First-principles data

At the r²SCAN+rVV10 level, the ligand transfer O* + NbF5 → O-NbF4* + F*, which hands F to a top Ti atom (originally bonded to 5 O) on adsorbate-free anatase TiO2(101) (1.55 nm² surface cell) shows a transition-state Bader charge of the reacting Ti atom of 2.39 e, a transition-state Bader charge of the reacting O atom of -1.16 e, a transition-state Bader charge of the reacting Nb atom of 3.03 e and a transition-state Bader charge of the reacting F atom of -0.69 e. According to RPBE//rev-vdW-DF2, BC adsorbed on Rh(211) (remark: the same calculation in rev-vdW-DF2 missed its lab check) has a formation energy w.r.t. BH3(g) + CH4(g) + H2(g) of 0.27 eV. According to LAK on r²SCAN geometries, an O atom (bonded to 1 In, 1 Ga and 1 Zn; 2.87 Å from the defect) at an O vacancy holding one H (charge +1; as H on metal; the missing O was bonded to 1 In and 2 Ga; nearest metals In at 2.0 Å, Ga at 2.7 Å, Ga at 2.9 Å, Zn at 3.2 Å and Zn at 3.3 Å) in amorphous InGaZnO4 of low density (4.75 g/cm³) (remark: such values missed their lab check; a learned potential made the glass; includes a lasting rearrangement of the glass) has a nuclear quadrupole coupling constant C_Q of ¹⁷O of 4.90 MHz. At the harmonic transition-state theory on optB88-vdW//rev-vdW-DF2 level, Mo(cyclo-CCHCHCHCH)* → Mo* + cyclo-CCHCHCHCH* on Mo(110) (remark: the same calculation in rev-vdW-DF2 missed its lab check on barriers; the saddle has no imaginary mode on a rigid slab) shows a log10 of the forward rate constant in s⁻¹ at 200 °C of 10.4, a log10 of the forward rate constant in s⁻¹ at 300 °C of 10.7, a log10 of the forward rate constant in s⁻¹ at 400 °C of 10.9 and a 300 °C reverse rate constant per site at unit coverages, log10(k/s⁻¹) of 10.3. According to transition-state theory on rev-vdW-DF2//r²SCAN+rVV10, the reaction SiHCl3(g) → SiCl3* + H* (dissociative adsorption) at the two atoms of one dimer (bare Si and bare Si) on otherwise saturated Cl/Si(001)-(2×1) surface (2.36 nm² supercell) (remark: r2SCAN+rVV10 missed its lab check on barriers) has a log10 reaction rate (s⁻¹ per free site, from the gas, 1 Torr, 400 °C) of 0.0, a log10 reaction rate (s⁻¹ per free site, from the gas, 1 Torr, 600 °C) of 0.3, a log10 reaction rate (s⁻¹ per free site, from the gas, 1 Torr, 800 °C) of 0.6, a log10 reaction rate (s⁻¹ per free site, from the gas, 1 Torr, 1000 °C) of 0.8, a log10(kf/s⁻¹) at 400 °C starting from the adsorbed pre-reaction complex of 6.9 and a log10(kf/s⁻¹) at 600 °C starting from the adsorbed pre-reaction complex of 8.1. At the LC-ωPBE level, a dangling bond on a Ga atom back-bonded to two As and one O, near the interface between Al2O3 and In0.5Ga0.5As(001) terminated by cations (0.5 Å into the In0.5Ga0.5As from interface 2, the lower cation-terminated (001) face of In0.5Ga0.5As against Al2O3, total charge 0, reaction: Ga• + H2 → Ga-H + H) (remark: one path at one site in one model; the released atom ends up bonded, not free; not checked against measurements) shows an energy of the transition state with respect to the neutral dangling bond plus free H2 of 1.01 eV, a FS energy referenced to the separated reactants, neutral dangling bond and gas-phase H2 of 0.71 eV and an E(separated products) − E(separated reactants) of 1.19 eV. According to HSE06-D3(BJ)//r²SCAN+rVV10, the reaction Mo(C6H6)2 → Mo(C6H6)* + C6H6 on amorphous Ta2O5 film surface with an areal OH density of 4.7/nm² (1.27 nm² supercell) (remark: not checked against measurements; a structure isn't fully relaxed; one patch of a glass that a learned potential made; the slab has a lower form) has a ΔE, separated reactants → separated products of 1.65 eV and an annealed-surface reaction energy, separated reactants to separated products of 1.16 eV. According to HSE06 on r²SCAN geometries, an O atom (bonded to 2 In and 2 Zn; 3.59 Å from the defect) at interstitial H (charge +1; as a hydroxyl; nearest metals Zn at 2.4 Å, Zn at 2.6 Å, In at 2.7 Å, In at 2.9 Å and Zn at 3.0 Å) in a-InGaZnO (In:Ga:Zn = 5:1:6) (remark: such values missed their lab check; a learned potential made the glass) has a nuclear quadrupole coupling constant C_Q of ¹⁷O of -1.96 MHz. According to LAK ΔSCF on r²SCAN geometries, the nearest metal to an H on metal at an O vacancy holding two H (charge 0) in a-InGaZnO (In:Ga:Zn = 4:1:1) (remark: not checked against measurements; a learned potential made the glass; most sites include a lasting rearrangement of the glass) has a mean In 3d core-level binding-energy shift over 5 In sites (relative to the In mean in the defect-free film) of 0.02 eV, a ΔEB(In 3d) relative to the In average in the defect-free film (minimum of 5 In sites) of -0.55 eV, an In 3d core-level binding energy shift relative to the In average in the defect-free film (maximum over 5 sites where the atom is In) of 0.35 eV and an intersite spread in the chemical shift of the In 3d photoelectron binding energy (1σ, restricted to the 5 sites where that atom is In) of 0.35 eV. At the BEEF-vdW on rescaled rev-vdW-DF2 geometries level, Sn substituting for one Ru atom at a depth of 0.7 Å in Ru(10-10) (Sn displaced from the lattice site after relaxation) (remark: the same calculation in rev-vdW-DF2 missed its lab check on pure metals) shows a substitution energy E_sub (Sn from solid α-Sn, Ru to solid Ru) of -1.20 eV and a ΔE_seg (this site minus the equivalent site at 4.6 Å depth) of -1.94 eV. At the binary-encounter-Bethe (BEB) theory on Hartree-Fock orbitals with an ωB97M-V threshold level, gaseous Ga(OH)2 (name: dihydroxogallium) (remark: not checked against measurements) shows an electron collisional ionisation rate coefficient in a Maxwellian plasma with kT_e = 2 eV of 1.5e-16 m³/s, an electron collisional ionisation rate coefficient in a Maxwellian plasma with kT_e = 3 eV of 1.1e-15 m³/s, an electron collisional ionisation rate coefficient in a Maxwellian plasma with kT_e = 5 eV of 7.2e-15 m³/s and an electron collisional ionisation rate coefficient in a Maxwellian plasma with kT_e = 10 eV of 3.9e-14 m³/s. At the rev-vdW-DF2//r²SCAN+rVV10 level, a full inhibitor layer of benzotriazole (bound by benzotriazole + OH* → C6H4N3* + H2O) on amorphous HfO2 with 6.7 OH per nm² (1.19 nm² cell, 4.2 molecules per nm²) (remark: r2SCAN+rVV10 missed its lab check on layers' densities and losses; one patch of a glass that a learned potential made) shows a total reaction energy of the layer divided by its number of molecules of -0.32 eV and a reaction energy of putting back the most weakly held molecule of -0.02 eV. At the HSE06 on r²SCAN geometries level, an O atom (neighbours Ga at 1.85 Å (which has 4 O), Ga at 1.88 Å (3 O), Zn at 2.01 Å (5 O); 2.78 Å from the defect) at an O vacancy (charge 0; the missing O was bonded to 1 In, 1 Ga and 1 Zn; nearest metals Ga at 1.4 Å, In at 1.8 Å, Zn at 2.5 Å, In at 3.5 Å and In at 3.5 Å) in a-InGaZnO (In:Ga:Zn = 1:1:4) (remark: such values missed their lab check; a learned potential made the glass) shows a nuclear quadrupole coupling constant C_Q of ¹⁷O of -4.56 MHz and a quadrupole asymmetry parameter η of 0.74. At the PBEsol level, TiO2:La,Mo (rutile, 2 La_Ti + 1 Mo_Ti in 8 f.u.) (most stable configuration found, cell and ions fully relaxed, P1 symmetry, ideal rutile axes (a ≤ b)) (remark: not checked against measurements; the rutile cell is partly reconstructed) shows a unit-cell edge length a of 5.026 angstrom, a b of 5.088 angstrom, a lattice parameter c of 3.224 angstrom, a formula-unit volume of 39.67 Å3 and a maximum absolute deviation of the lattice angles α, β, γ from 90° of 12.2 deg. At the ωB97M-V//ωB97X-D3(BJ) level, the gas-phase bond fission of SiCl2(OH) yielding SiCl(OH) + Cl (remark: not checked against measurements) shows a dissociation energy at 0 K of 2.57 eV. According to DD-PBE0 on HSE06 geometries, a complex of phosphorus at the silicon position and a silicon vacancy defect in 4H-SiC (4H polytype, charge -2, spin 1/2, on the hexagonal site of Si and the quasi-cubic site of Si, about C1 symmetry, nucleus: C with 3 Si at 1.78 to 1.79 Å, 3.38 Å from the atom with the most spin) has a ¹³C Fermi contact term a of 28.0 MHz, an axial component b of the carbon-13 hyperfine tensor (A∥ = a + 2b) of 14.0 MHz and a net unpaired spin inside the atomic Voronoi polyhedron of 0.150 electrons.